{"compound": "PtRu₃GeSi₃", "system": "(110) surface slab, ~11 Å thick, outermost Si replaced by Pb", "method": "EV93", "electron work function [eV]": 3.31}
{"compound": "InZnMg", "system": "(112̄0) surface slab, approximately 9 Å thick", "method": "WC", "electron work function [eV]": 3.81}
{"compound": "InAg₂", "system": "(001) surface slab, film thickness ca. 12 Å, {0001} surface in the underlying hexagonal setting", "method": "r²SCAN", "electron work function [eV]": 4.31}
{"compound": "cubic Sr₈N₄O(001) surface", "space_group": "F4̄3m", "system": "10.8 Å slab", "method": "GGA-PBEsol", "electron work function [eV]": 2.62}